Computed values

When the B-C interstitial pair in copper (Cu) [Fm-3m] (108-site supercell) is calculated with RPBE on rescaled r²SCAN geometries (remark: not checked against measurements; the lone B has another site of nearly the same energy), the binding energy of the lowest-energy configuration found (positive = attractive) is 0.330 eV.
We ran r²SCAN+rVV10 on one K atom on free-standing monolayer 1H-MoS2 with one Mo vacancy (remark: this method missed its lab check) and found that its maximum binding energy over all sites, relative to the free atom (positive = bound) is 3.59 eV, its transition-state energy relative to the isolated atom, for passage through the sheet is -0.83 eV, its E_f at the lowest-energy site (μ_K = bulk K) is -2.67 eV, its transition-state energy for passing through the sheet, relative to bulk K is 0.09 eV, its lowest-energy-site energy with respect to an adatom on the pristine monolayer is -1.65 eV and its transition-state energy of through-layer migration, adatom on the pristine layer as reference is 1.11 eV.
We ran r²SCAN+rVV10 on one Re atom on free-standing graphene with a single C vacancy whose 3 rim atoms are replaced by N (remark: this method missed its lab check; a second code binds it more weakly; a lower state that displaces an atom of the sheet isn't counted) and found that its maximum binding energy over all sites, relative to the free atom (positive = bound) is 4.42 eV.
When one Ta atom on free-standing monolayer GaS with one S vacancy in the upper face is calculated with r²SCAN+rVV10 (remark: this method missed its lab check), the maximum binding energy over all sites, relative to the free atom (positive = bound) is 6.35 eV, the E_f at the lowest-energy site (μ_Ta = bulk Ta) is 1.95 eV and the lowest-energy-site energy with respect to an adatom on the pristine monolayer is -3.61 eV.
We ran HSE06+rVV10 on r²SCAN+rVV10 geometries on one Ru atom on a substrate-free GaSe single layer with an isolated Se vacancy in the uppermost Se plane (remark: the same calculation in r2SCAN+rVV10 missed its lab check) and found that its maximum binding energy over all sites, relative to the free atom (positive = bound) is 6.82 eV and its lowest-energy-site energy with respect to an adatom on the pristine monolayer is -5.58 eV.
We ran HSE06+rVV10 on r²SCAN+rVV10 geometries on one Sb atom on free-standing monolayer h-BN with a six-atom hole (one ring) (remark: the same calculation in r2SCAN+rVV10 missed its lab check) and found that its maximum binding energy over all sites, relative to the free atom (positive = bound) is 5.00 eV and its lowest-energy-site energy with respect to an adatom on the pristine monolayer is -4.83 eV.
When a lone O atom on a substrate-free monolayer of hexagonal BN with one vacant B site is calculated with rev-vdW-DF2 on r²SCAN+rVV10 geometries (remark: barely checked against measurements), the atomic binding energy at the strongest binding site (free-atom reference, exothermic positive) is 5.70 eV, the energy relative to ½ O2 (at its deepest site) is -2.63 eV and the energy relative to an adatom on the pristine sheet (at its deepest site) is -3.76 eV.
We ran rev-vdW-DF2 on r²SCAN+rVV10 geometries on one Zn atom on a substrate-free GaSe single layer with an isolated Se vacancy in the uppermost Se plane (remark: the same calculation in r2SCAN+rVV10 missed its lab check; may not be converged; a lower state that displaces an atom of the sheet isn't counted) and found that its maximum binding energy over all sites, relative to the free atom (positive = bound) is 0.47 eV and its lowest-energy-site energy with respect to an adatom on the pristine monolayer is -0.35 eV.
When one Mg atom on a free-standing pristine SnS₂ monolayer with the octahedral 1T structure is calculated with rev-vdW-DF2 on r²SCAN+rVV10 geometries (remark: the same calculation in r2SCAN+rVV10 missed its lab check), the maximum binding energy over all sites, relative to the free atom (positive = bound) is 2.14 eV.
We ran r²SCAN+rVV10 on one Li atom on free-standing graphene with a four-atom vacancy (one C plus its three nearest neighbours removed) whose 6 rim atoms each carry one H (remark: this method missed its lab check) and found that its maximum binding energy over all sites, relative to the free atom (positive = bound) is 1.95 eV, its transition-state energy relative to the isolated atom, for passage through the sheet is -1.32 eV, its E_f at the lowest-energy site (μ_Li = bulk Li) is -0.33 eV, its transition-state energy for passing through the sheet, relative to bulk Li is 0.30 eV, its lowest-energy-site energy with respect to an adatom on the pristine monolayer is -0.57 eV and its transition-state energy of through-layer migration, adatom on the pristine layer as reference is 0.07 eV.
We ran HSE06+rVV10 on r²SCAN+rVV10 geometries on Ag on free-standing pristine 1L h-BN under +6% biaxial strain (tensile) (remark: the same calculation in r2SCAN+rVV10 missed its lab check) and found that its maximum binding energy over all sites, relative to the free atom (positive = bound) is 0.20 eV and its transition-state energy relative to the isolated atom, for passage through the sheet is 6.00 eV.
When one Ag atom on free-standing monolayer 1H-TaS2 with one Ta vacancy is calculated with RPBE on rev-vdW-DF2 geometries (remark: the same calculation in r2SCAN+rVV10 missed its lab check), the maximum binding energy over all sites, relative to the free atom (positive = bound) is 2.81 eV, the transition-state energy relative to the isolated atom, for passage through the sheet is -1.85 eV, the lowest-energy-site energy with respect to an adatom on the pristine monolayer is -1.45 eV and the transition-state energy of through-layer migration, adatom on the pristine layer as reference is -0.49 eV.